Computed values

compound & symmetry & theory & result & measured \\
\hline
NbF5 & C2/m & r2SCAN+rVV10 shifted to the HSE06 gap & refractive index n (λ → ∞) 1.62; electronic dielectric constant 2.62; real refractive index (589 nm) 1.64; birefringence Δn at long wavelengths 0.076; 589 nm birefringence 0.081; constringence 52 & - \\
KTi2F7 & P2/m & r2SCAN+U shifted to the HSE06 gap & refractive index n (λ → ∞) 1.54; electronic dielectric constant 2.36; real refractive index (589 nm) 1.55; birefringence Δn at long wavelengths 0.044; 589 nm birefringence 0.047; constringence 39 & - \\
Ag3SbO4 & P4_122 & r2SCAN shifted to the HSE06 gap & refractive index n (λ → ∞) 2.32; electronic dielectric constant 5.38; real refractive index (589 nm) 2.59; birefringence Δn at long wavelengths 0.011; 589 nm birefringence 0.123; direct absorption onset at α = 1 μm⁻¹ 1.58 eV & - \\
C7H7NO & P21/c & r2SCAN+rVV10 shifted to the HSE06 gap & refractive index n (λ → ∞) 1.75; electronic dielectric constant 3.07; real refractive index (589 nm) 1.79; birefringence Δn at long wavelengths 0.244; 589 nm birefringence 0.270; constringence 26 & - \\
Pb4Zn2Si3O11(SO4) & P21 & r2SCAN shifted to the HSE06 gap & refractive index n (λ → ∞) 1.88; electronic dielectric constant 3.52; real refractive index (589 nm) 1.91; birefringence Δn at long wavelengths 0.007; 589 nm birefringence 0.006; constringence 35 & refractive index 1.899 (queitite, at 589 nm, least principal value) \\
YAg3Se3 & P-31m & r2SCAN shifted to the HSE06 gap & refractive index n (λ → ∞) 2.81; electronic dielectric constant 7.89; real refractive index (589 nm) 3.16; birefringence Δn at long wavelengths 0.148; 589 nm birefringence 0.325; direct absorption onset at α = 1 μm⁻¹ 1.63 eV & - \\
ReRb2Cs3O6 & C2/m & r2SCAN shifted to the HSE06 gap & refractive index n (λ → ∞) 1.97; electronic dielectric constant 3.89; real refractive index (589 nm) 2.05; birefringence Δn at long wavelengths 0.050; 589 nm birefringence 0.063; constringence 16 & - \\
CoRbTeO6 & P312 & r2SCAN+U shifted to the HSE06 gap & refractive index n (λ → ∞) 2.19; electronic dielectric constant 4.81; real refractive index (589 nm) 2.56; birefringence Δn at long wavelengths 0.267; 589 nm birefringence 0.509; direct absorption onset at α = 1 μm⁻¹ 2.22 eV & - \\